According to r2SCAN+rVV10 and r2SCAN, orthorhombic C₄H₄Li₂O₆ [C222₁] has an electron Fröhlich coupling constant of 4.38, a binding energy of the electron polaron of 323 meV, a Fröhlich coupling constant α for holes of 8.24 and a mean longitudinal optical phonon energy of 67 meV.
At the r2SCAN+rVV10 and r2SCAN level, InSbS [Cm] shows an electron Fröhlich coupling constant of 0.398, a binding energy of the electron polaron of 9.9 meV, a m*_pol (electron) of 0.24 mₑ, a Fröhlich coupling constant α for holes of 0.689, a polaron binding energy E_p (holes) of 17 meV and a hole polaron effective mass of 0.60 mₑ.